[DFT-r2SCAN] cubic As1 Ga1 (space group F-43m), substitutional Mg on the Ga site at the As core of the vacancy Frank partial, b = 1/3⟨111⟩, line direction ⟨110⟩, stacking fault on (111), lowest-energy core structure found, one defect per 16.0 Å of dislocation line (remark: this method missed its lab check in Si; includes the potential of a charged line, which depends on the cell): defect–dislocation binding energy at EF = EV + 0.09 eV, positive for attraction = 1.54 eV, defect–dislocation binding energy at EF = EV + 0.85 eV, positive for attraction = 0.88 eV
[DFT-r2SCAN] hexagonal C1 Si1 (space group P6_3mc), Si-site B at an a-type TED, 4H polytype, b = 1/3⟨11-20⟩, line direction [0001], slip plane (1-100), lowest-energy core found, defect spacing 10.1 Å along the line (remark: this method missed its lab check in Si; the core shifts or is rebuilt, so it depends on the defects' spacing; may not be converged with the cell's size; a better reconstructed core would probably bind less): dislocation binding energy of the defect with charge -1, positive if attractive = 2.35 eV, dislocation binding energy of the defect with charge 0, positive if attractive = 3.33 eV